| Formula | Symmetry | Case | Method | Remark | Result |
|---|---|---|---|---|---|
| α-cristobalite SiO2(101) surface with 4.9 single silanol groups per nm² | - | O atom (in Br2HHfO; bonded to H and Hf; donating an H bond to O) of the adsorbed product of the step O-HfBr3* + H2O → O-HfBr2(OH)* + HBr (earlier: HfBr4 binds at O-H and loses Br as HBr), areal coverage of 0.61 per square nanometer | r2SCAN ΔSCF on r2SCAN+rVV10 geometries | its lab check passed, but had no case like this; the product may have lower forms | O 1s binding energy (referenced to the vacuum level of the adsorbate-free surface, calibrated to one measured line) 536.94 eV; O 1s binding energy shift relative to the substrate peak -1.03 eV; ΔBE_initial(O 1s) vs. substrate peak -0.71 eV; core-hole screening contribution to the O 1s BE shift relative to the substrate signal -0.32 eV |
| the reaction HF* → F* + H* on Si-terminated PtSi(011) (axes b < a < c) | - | - | harmonic transition-state theory on optB88-vdW//rev-vdW-DF2 | the same calculation in rev-vdW-DF2 missed its lab check on barriers | 200 °C forward rate constant, log10(k/s⁻¹) 8.6; 300 °C forward rate constant, log10(k/s⁻¹) 9.0; 400 °C forward rate constant, log10(k/s⁻¹) 9.3; log10 of the backward rate constant in site⁻¹ s⁻¹ at 300 °C and unit coverages -9.2; log10 of the reaction probability per incident gas molecule at 300 °C -2.7 |
| interstitial H in amorphous In-Ga-Zn-O with an In:Ga:Zn atomic ratio of 1:4:1 | - | 174-atom supercell, sample 2 | DD-PBE0 + transition-state theory with r2SCAN prefactors | a learned potential made the glass; the activation energy is too high, to judge by measurements | lg(D / cm² s⁻¹) at 100 °C for q = +1 -20.4; lg(D / cm² s⁻¹) at 200 °C for q = +1 -16.5; lg(D / cm² s⁻¹) at 300 °C for q = +1 -13.9; lg(D / cm² s⁻¹) at 400 °C for q = +1 -12.1 |
| two-atom system of uncharged Mn and Fe in free space | - | unrestricted formalism, lowest electronic state obtained | scalar-relativistic CCSD(T) | less sure, as one determinant describes the pair poorly; unlike r2SCAN's | Nα − Nβ at R = 1.4 Å 1 |
| gas-phase dissociation RhCp(cod) → Rh(cod) + Cp | - | cod: 1,5-cyclooctadiene | PBE0-D3(BJ)//ωB97X-D3(BJ) | not checked against measurements | dissociation energy at 0 K 3.87 eV |
| orthorhombic YOsB4 (yttrium osmium boride) | Pbam | r²SCAN meta-GGA geometry, axes labelled b, a, c from longest to shortest | GGA-PBEsol | - | average Fermi velocity 4.98 ×10⁵ m/s |
| MoO(OH)/Mo(110) | - | - | rev-vdW-DF2 | - | shortest adsorbate-surface Mo-Mo bond length 2.40 Å; closest O(ads)–Mo(surf) contact 2.09 Å; r_max(Mo–O), adsorbate-internal bonds 2.13 Å; oxygen–hydrogen bond length in the adsorbate 0.97 Å |
| amorphous mixed oxide of indium, gallium and zinc in the atomic proportions 2:1:1 | - | Ga atom (bonded to 4 O; 2.43 Å from the defect) at interstitial H (charge -1; as a hydroxyl; nearest metals Ga at 2.4 Å, In at 2.5 Å, In at 2.6 Å, Zn at 2.7 Å and In at 3.0 Å) | HSE06 on r2SCAN geometries | such values missed their lab check; a learned potential made the glass; it may ionize in a larger cell; metals trap two of the electrons, and in HSE06 such forms are almost never as stable as charge +1 | ⁷¹Ga quadrupole coupling constant (C_Q) 13.9 MHz |
| alpha-GaN | - | Ta_Ga, overall spin moment 0 μB when the defect charge is +2, 1 μB when it is +1 | r²SCAN | one charge would lose its carrier to a band; such barriers missed their lab check, and real ones can be far lower | classical activation energy for hole capture at charge +1, from the CC diagram 1.40 eV |
| cyclo[C(CH3)(SiH)CHCHCHCH] adsorbed on Sc/Si-terminated ScSi(010) (axes c < a < b) | - | - | rev-vdW-DF2 | this method missed its lab check; the program warned about an electronic state | ΔEf (vs. CH4(g), SiH4(g), H2(g)) 5.04 eV |
| a-WO3 surface (4.1 OH nm⁻²) representing the native oxide of tungsten | - | tricarbonyl(trimethylenemethane)ruthenium adsorbed on a full inhibitor layer of acetic acid (bound by AcOH + OH* → C2H3O2* + H2O; 3.4 per nm²), 1.46 nm² supercell | r2SCAN+rVV10 | one patch of a glass that a learned potential made | nearest-neighbour distance from the molecule's H to surface O 2.23 Å; precursor Ru height relative to the top of the undisturbed layer (highest heavy atom) 0.8 Å; adsorbate net charge from Bader analysis 0.02 e |
| reaction Ru(PhEt)(chd)* → Ru(chd)* + PhEt* on Ru(0001) precovered with 5.0 O per nm² | - | 1.59 nm² cell, PhEt: ethylbenzene, chd: 1,3-cyclohexadiene | RPBE//rev-vdW-DF2 | any barrier to entering the layer is left out; DFT didn't follow the whole path; the saddle is mainly another motion than the bond's breaking | TS energy vs. gas-phase reactant 2.03 eV |
| amorphous TiO2 film surface with an areal OH density of 4.1/nm² | - | tricarbonyl(trimethylenemethane)ruthenium adsorbed on a full inhibitor layer of aniline (bound by aniline + OH* → C6H6N* + H2O; 2.7 per nm²), less one molecule per cell,, 1.46 nm² supercell | transition-state theory on HSE06-D3(BJ)//r2SCAN+rVV10 | not checked against measurements; one patch of a glass that a learned potential made; with estimated vibrations | molecular desorption activation energy from the local Arrhenius slope at 250 °C 0.73 eV; log10(k_des/s⁻¹) for molecular desorption at 150 °C 8.8; log10(k_des/s⁻¹) for molecular desorption at 250 °C 10.5; log10(k_des/s⁻¹) for molecular desorption at 350 °C 11.6 |
| TiN-electrode MIM stack, TiN(001)/a-HfO2/TiN(001) | - | int. 2 | r²SCAN | one small model of the interface; the same calculation in HSE06 failed its lab check on electron barriers | hole barrier Φh (EF to oxide VBM) 3.70 eV |
| NH3 + Si(OH)3(OSiF3) → SiF3(NH2) + Si(OH)4 (in water) | - | 1 mol dm⁻³ in pure water, undissociated forms, no explicit solvent | LC-ωPBE-D3(BJ)/SMD//B3LYP-D4 | checked against only a few measurements | G(products) − G(reactants) at 25 °C 28.1 kJ/mol |
| reaction MoH2Cp2* → MoHCp2* + H* on Si-terminated hexagonal MoSi2(10-11) | - | - | harmonic transition-state theory on RPBE//rev-vdW-DF2 | - | 200 °C forward rate constant, log10(k/s⁻¹) 9.3; 300 °C forward rate constant, log10(k/s⁻¹) 9.8; 400 °C forward rate constant, log10(k/s⁻¹) 10.2; log10 of the reaction probability per incident gas molecule at 300 °C -7.9 |